First-principles data

r2SCAN+rVV10 run on Sc4AsTe3 (space group P63/mmc) finished: magnetic moment per atom = 0.0 μB per atom
r²SCAN run on thallium magnesium trifluoride (TlMgF3) (space group Pm-3m) finished: formation enthalpy = -3.1 eV atom⁻¹
r2SCAN+rVV10 run on (100) NbAlCa2O6 surface (space group Fm-3m) finished: semilocal ionisation potential IP = E_vac − E_V = 5.50 eV, electron affinity at the semilocal level = 2.01 eV
GGA-PBEsol run on (20-21) α-tungsten monocarbide surface finished: surface energy = 4.1 J/m²; vs lab value: WC (P-6m2): mean surface energy 2.8 J/m²
r²SCAN run on (010) CoFe9Tc3 surface (space group P1) finished: surface energy = 2.6 J/m²
r²SCAN run on B2 CoTi (space group Pm-3m) finished: volume per atom = 13 Å³ per atom
TASK run on Nb4Ba3O12 (space group Im-3m) finished: theoretical band gap E_g = 0.0 eV
r2SCAN+rVV10 run on SnHgRb2Te4 (space group I-42m) finished: crystal density = 5.77 g/cm³, energy above the convex hull of competing phases = -28 meV/atom, cohesive energy of the solid = 2.67 eV atom⁻¹
r²SCAN run on Mo4GaTe4Se4 (space group F-43m) finished: formation enthalpy = -0.5 eV atom⁻¹
r²SCAN run on Ni5Zn2Si (space group Cmmm) finished: K_0 = 196 GPa
r²SCAN run on Bi3Al5O12 (space group Ia-3d) finished: dimensionless Fröhlich parameter α (electrons) = 4.74, binding energy of the large electron polaron = 287.3 meV, large-polaron mass m_pol (electrons) = 7.856 m0, hole Fröhlich coupling constant α = 3.63, large-polaron binding energy E_p (holes) = 216.0 meV, large-polaron mass m_pol (holes) = 3.036 m0
r²SCAN run on WTa2 (space group I4/mmm) finished: formation enthalpy = -0.1 eV atom⁻¹
r²SCAN run on Al4Hf2C5 (space group P63mc) finished: crystal density = 6.71 g/cm³, energy above the convex hull of competing phases = 24 meV/atom, cohesive energy of the solid = 6.45 eV atom⁻¹, DOS(E_F) = 0.15 per eV per atom
DD-r2SCANH with spin-orbit coupling run on LiSbO2 (space group C2/c) finished: energy by which the lowest direct gap exceeds the band gap with the DD-r2SCANH functional = 0.26 eV
r2SCAN+rVV10 run on Ca4N2S (space group I41/amd) finished: formation enthalpy = -1.4 eV atom⁻¹
r²SCAN run on PbCo16Ti7Ge8 (space group Fm-3m) finished: K_0 = 187 GPa
r²SCAN run on beryllium arsenide (Be3As2) (space group Ia-3), ISPIN = 1 finished: formation enthalpy = -0.1 eV atom⁻¹
r2SCAN+rVV10 run on (001) Nb2S surface (space group C2/m) finished: work function = 3.7 eV
an estimate of Ce³⁺'s light (r2SCAN+U ΔSCF and a learned potential's force constants) run on monoclinic Y4Al2O9 finished: Ce(III) luminescence Stokes shift (est.) = 0.19 eV, estimated bandwidth of each component of the Ce³⁺ emission doublet at 300 K = 184 meV
r2SCAN+rVV10 run on YTlTe2 (space group R-3m) finished: crystal density = 6.65 g/cm³, energy above the convex hull of competing phases = -54 meV/atom, cohesive energy of the solid = 4.15 eV atom⁻¹; vs lab value: density 6.49 g/cm³ (α-NaFeO2 type, X-ray density)
r²SCAN run on Pt4Pd4Nb (space group I4/mmm), S interstitial defect (S_i) finished: S binding energy (one added atom) = -1.61 eV, excess volume of the cell with one added S atom over the pristine cell = 20.9 Å3, net cell magnetic moment change ΔM for one added S atom = 0.00 μB
r2SCAN+rVV10 run on Bi2Sr2Te5 (space group P-3m1) finished: volume per atom = 36 Å³ per atom
r²SCAN run on Y4O4S3 (space group Amm2) finished: magnetic moment per atom = 0.0 μB per atom
r2SCAN+rVV10 run on DyCrSe3 (space group Pnma) (remark: 4f moments left out; the magnetic order is undecided) finished: magnetic moment per atom = 0.0 μB per atom